NiTiGe half-Heusler
functional: SCAN
hole effective mass (harmonic mean over directions): 0.804 mₑ